r²SCAN+rVV10 predicts that the reaction Si-O + H2S → Si-SH + H-O of one molecule with one Si-O bond in porous organosilicate glass (SiCOH) with two methyl groups to three Si (modelled as Si27C18O45H54) (at one 1.63 Å bond picked as typical, with the attacked Si bonded to 3 O and 1 C, and the leaving O to 2 Si at an angle of 143° to the bond, with the molecule beside it, before it reacts) (remark: the glass is a bond-switching model) has an atoms-in-molecules (AIM) charge on the Si undergoing attack of 3.15 e, a partial charge (Bader) on the leaving O of -1.65 e, a Bader effective charge of the S atom originating from the molecule of 0.01 e and a QTAIM charge of the transferred H atom of 0.02 e. PBEsol on r²SCAN geometries predicts that Cd solute in cubic hafnium carbide HfC (Fm-3m) (element-rich limits at μi = μi(pure element) or where a vacancy formation energy reaches zero, other compounds neglected) (remark: the same calculation in r2SCAN missed its lab check; this route is in doubt) has a Q (V_Hf mechanism, equilibrium, Hf-rich, from the most stable site) of 11.64 eV and a Q (V_Hf mechanism, equilibrium, C-rich, from the most stable site) of 8.44 eV. HSE06 predicts that a sulfur–scandium defect pair (S_N–Sc_Al) in 2H-AlN (charge-state-specific ground-state geometry) (remark: not checked against measurements) has a relaxation volume at charge +1, Fermi level at the top of the valence band of 18.6 Å³, a relaxation volume of the defect with charge +1, electron chemical potential at the CBM of 25.6 Å³, a rate of change of the formation energy with equibiaxial tensile strain in (001), charge +1, Fermi level at the top of the valence band of -366 meV/% and a slope of defect formation energy vs. tensile strain, uniaxial stress along [100], charge +1, Fermi level at the valence band edge of -130 meV/%. rev-vdW-DF2 predicts that the reaction IrCl(CO)* → IrCl* + CO* on Si-terminated IrSi(011) (axes b < a < c) precovered with 2.5 Cl per nm² (1.57 nm² surface supercell) (remark: this method missed its lab check on clean surfaces' barriers) has a reverse activation energy relative to the separately adsorbed products of 0.63 eV and a change in transition-state energy from the clean surface, with both energies relative to the gas of 0.09 eV. r²SCAN+rVV10//rev-vdW-DF2 gives the reaction Rh(MeCp)(chd)* → Rh(cyclo[CH2CHCHCHCHCH])(MeCp)* + H* on Rh(211) precovered with 7.9 O per nm² (1.78 nm² cell, chd: 1,3-cyclohexadiene) (remark: the same calculation in rev-vdW-DF2 missed its lab check on clean surfaces' barriers; the surface itself rearranges; the layer rearranges into a higher form than its reference, and a lower one may exist; the slab's lower magnetic state isn't used; it binds differently on the clean surface; the clean surface's value is doubtful) a change in transition-state energy from the clean surface, with both energies relative to the gas of 2.54 eV. r²SCAN+rVV10 predicts that a neutral Mg atom on Al's site in bare AlAs(110) (surface cell area 1.36 nm²) has a q_Bader(Mg), first atomic layer of 1.56 e, a Bader partial charge on magnesium in the 2nd atomic layer of 1.59 e, a QTAIM charge of the Mg atom in the third atomic layer of 1.59 e, a Bader charge of Mg in layer 4 of 1.59 e and a Bader charge of Mg in the fifth subsurface layer of 1.59 e. r²SCAN ΔSCF on r²SCAN+rVV10 geometries gives a surface Ti atom (bonded to 8 Si, and to N of the adsorbate; 0.1 Å above the adsorbate-free surface's top heavy atom; one of 2 alike) beside intact adsorbed HfCp(NMe2)3 on clean C54-TiSi2(001) (θ = 0.64 nm⁻²) (remark: its lab check passed, but had no case like this; the thin slab distorts; the surface is metastable, as it has a lower form; partly dissociated, with a bond stretched by over 18%; its calibration, in a metal, may not carry over; at best metastable, as a reacted form is lower) a Ti 2p3/2 core-level binding energy relative to EF (calibrated against one experimental peak) of 454.10 eV. RPBE on rescaled r²SCAN geometries predicts that a free-standing (010) slab, 3.89 nm thick, of orthorhombic hafnium silicide HfSi2 (Cmcm) (slab of 26 atomic planes cleaved to leave Si 2.10 Å above the underlying Hf plane on each face, conduction along [100] at 300 K) (remark: not checked against measurements) has a ballistic electrical conductance per unit transverse length of 17.9 G₀/nm, a ballistic Landauer conductance per cross-sectional area G/A of 0.352 ×10¹⁵ S/m², a ballistic G/A as a fraction of the bulk value of 0.928 and a ratio of electrical conductivity to that of the bulk for a common constant relaxation time of 0.786. PBE0-D3(BJ) on r²SCAN+rVV10 geometries gives the reaction Hf-O + H2S → Hf-SH + H-O of one molecule with one Hf-O bond in amorphous HfSiO4 (at one 1.97 Å bond picked for a low product, with the attacked Hf bonded to 6 O, and the leaving O to 2 Hf at an angle of 107° to the bond) (remark: the same calculation in r2SCAN+rVV10 missed its lab check on reaction energies; a learned potential made the glass; other bonds change too; the search is unsure in glasses with a metal; the attacked bond doesn't fully break) a reaction energy relative to the gas-phase molecule and the pristine glass (negative = exothermic) of -1.23 eV. LAK on r²SCAN geometries gives a Ga atom (neighbours O at 1.82, 1.88, 1.91 and 1.92 Å; nearest metal Ga at 2.99 Å; 2.25 Å from the defect) at an O vacancy (charge +2; the missing O was bonded to 3 Ga; nearest metals Ga at 2.0 Å, Ga at 2.1 Å, Ga at 2.2 Å, In at 3.2 Å and Ga at 3.7 Å) in amorphous In-Ga oxide (In:Ga = 1:2) (remark: such values missed their lab check; a learned potential made the glass; includes a lasting rearrangement of the glass) a C_Q (e²qQ/h) of ⁷¹Ga of 33.4 MHz and an EFG asymmetry parameter η of 0.56. r²SCAN predicts that an O atom (bonded to 3 Ga; 1.93 Å from the defect) at an O vacancy (charge +2; the missing O was bonded to 3 Ga; nearest metals Ga at 1.8 Å, Ga at 2.1 Å, Ga at 2.4 Å, Ga at 2.8 Å and Ga at 3.3 Å) in amorphous Ga2O3 (remark: not checked against measurements; a learned potential made the glass; the structure isn't a minimum in HSE06; includes a lasting rearrangement of the glass; without the cell's charged background, about 0.2 eV higher per unit of positive charge; with the core hole its sign may differ) has an initial-state O 1s core-level binding energy shift relative to the O average in the defect-free film of 0.20 eV and an initial-state O 1s core-level shift (CLS) from the same atom's binding energy in the pristine structure of 0.16 eV. rev-vdW-DF2 predicts that the dissociation of adsorbed AlH2Br into adsorbed AlH2 and Br on W(110) (remark: this method missed its lab check) has a forward barrier Ea,fwd, referenced to the adsorbed reactant of 0.40 eV and an apparent activation barrier, referenced to the gas-phase reactant of -3.00 eV. r²SCAN gives a Ga atom (bonded to 4 O; 3.82 Å from the defect) at an O vacancy holding two H (charge 0; as two H on metals; the missing O was bonded to 2 Ga and 1 Zn; nearest metals Ga at 1.7 Å, Ga at 1.9 Å, Zn at 2.0 Å, Ga at 3.0 Å and Ga at 3.2 Å) in amorphous Ga-Zn mixed oxide with a molar Ga-to-Zn ratio of 5:1 (remark: such values missed their lab check; a learned potential made the glass) a C_Q (e²qQ/h) of ⁷¹Ga of -12.5 MHz and an EFG asymmetry parameter η of 0.60. G0W0@ωB97X-D3(BJ)//ωB97X-D3(BJ) gives gaseous SiFI3 (name: fluorotriiodosilane) a BE of occupied level 1 (levels counted from the highest, degeneracies grouped) of 9.8 eV, a BE of occupied level 2 (levels counted from the highest, degeneracies grouped) of 10.2 eV, a BE of occupied level 3 (levels counted from the highest, degeneracies grouped) of 10.7 eV, a BE of occupied level 4 (levels counted from the highest, degeneracies grouped) of 11.1 eV, a BE of occupied level 5 (levels counted from the highest, degeneracies grouped) of 12.4 eV and a BE of occupied level 6 (levels counted from the highest, degeneracies grouped) of 15.2 eV. r²SCAN+rVV10 predicts that polar o-HfO2 co-doped on the cation sublattice with La (6.25%) and Nb (6.25%) (-2% biaxial strain relative to the polar phase's (001) plane, lowest-energy orientation for this phase, one Hf28La2Nb2O64 SQS cell) has a V per cation of 33.69 Å³ and a (σxx + σyy)/2 with z along the plane normal, tensile positive of -1.1 GPa. rev-vdW-DF2 gives the reaction Cu(CH3)* → Cu* + CH3* on Al/Cu-terminated θ-CuAl2(101) a Cu-C bond length in the transition state (breaking bond) of 2.83 Å, an abs(ν_imag) at the TS, rigid slab of 57 1/cm, a net adsorbate charge at the transition state from Bader analysis of -1.57 e and a zero-point energy contribution to the forward activation barrier of -0.01 eV. r²SCAN gives interstitial P in diamond-cubic Ge (Fd-3m) (charge -1) (remark: rough, as its electronic state depends on the k-points; rough, as an atom is too loosely held to be harmonic; sensitive to a small gap between the defect's levels) a smallest eigenvalue of the on-site force-constant matrix of P of 1.4 eV/Å², an on-site IFC of P (intermediate axis) of 9.9 eV/Å² and an on-site spring constant k_max of phosphorus in the direction of greatest stiffness of 21.1 eV/Å². r²SCAN gives N-doped ZnTe (F-43m, 6.25% of Te sites substituted, 1.1×10²¹ cm⁻³) (periodic doping with neutral atoms, cell held at the pristine r2SCAN+rVV10 size and shape) (remark: not checked against measurements) an average linear lattice strain if the cell were allowed to relax of -1.655 %, a dopant-induced linear strain normalized to dopant density of -14.89 Å³ and a calculated lattice-strain contribution to the doping-induced band gap change of 0.254 eV. PBEsol on rescaled r²SCAN geometries gives interstitial B in ScAl (Pm-3m) (under 1 bar each of B2H6 and H2, if no compound forms) (remark: not checked against measurements; beyond the dilute limit, so only a formal value) a log10 of the boron solubility (atoms per host atom) at 800 °C of 0.8. ωB97M-V//ωB97X-D3(BJ) predicts that the reactant complex of the gas-phase reaction Al(CH3CH(CH3)O)(CH3)2 + Si(NH2)(OSiH3)3 → Al(CH3CH(CH3)O)(CH3)(NH2) + Si(CH3)(OSiH3)3 (singlet; second reactant: a molecular model of an amino group on oxide; surface modeled: silicon oxynitride) (remark: not checked against measurements) has a ΔH(298 K) relative to separated reactants of -113.6 kJ mol⁻¹. HSE06 gives interstitial Ir in alpha-Al2O3 (R-3c) (in its lowest form at each charge) (remark: the supercell may bias an open shell's anisotropy; not checked against measurements) an algebraically smallest eigenvalue of Pij, the elastic dipole tensor, in the +2 charge state with EF at the valence-band edge (positive if the crystal expands) of 19.4 eV, a median eigenvalue of Pij for q = +2 and EF = Ev (positive = lattice expansion) of 22.8 eV and a largest principal elastic dipole component, q = +2, Fermi level referenced to and set at the VBM (positive sign for lattice dilation) of 47.7 eV. HSE06 on r²SCAN geometries predicts that a Ga atom (bonded to 4 O; to 5 O without the defect; 3.90 Å from the defect) at interstitial H (charge -1; as a hydroxyl; nearest metals Ga at 2.4 Å, Ga at 2.4 Å, Ga at 2.7 Å, Zn at 2.8 Å and Ga at 3.1 Å) in amorphous Ga-Zn mixed oxide with a molar Ga-to-Zn ratio of 2:1 (remark: such values missed their lab check; a learned potential made the glass; metals trap two of the electrons; includes a lasting rearrangement of the glass; the sign means little, as η is near 1) has a C_Q (e²qQ/h) of ⁷¹Ga of 11.1 MHz. DD-PBE0 on HSE06 geometries predicts that a nitrogen–titanium defect pair (N_O–Ti_Hf) in hafnium zirconium oxide HfZrO4 (Pc) (polar orthorhombic phase, Hf and Zr in alternate (001) planes, charge 0, spin 1/2, on the O site with 2 Hf and 1 Zr at a mean 2.11 Å, about C1 symmetry, nucleus: Hf with 6 O at 2.03 to 2.27 Å and 1 N at 2.26 Å, 2.26 Å from the atom with the most spin) (remark: this charge is never the stable one) has a ∫(ρ↑ − ρ↓) dV over the atom's Voronoi cell of -0.006 electrons. r²SCAN predicts that Na migration by the interstitial mechanism in Ti2CN (I41/amd) (an ordered alloy) has a QTAIM charge of Na in the ground-state configuration of 0.72 e, a Na magnetic moment in the lowest-energy configuration of 0 μ_B, a ΔV_rel (ground state) of 19.0 Å³, a d_min(Na-N) in the lowest-energy configuration of 1.95 Å, a d_min(Na-Ti) in the lowest-energy configuration of 2.09 Å and a d_min(Na-C) in the lowest-energy configuration of 2.16 Å.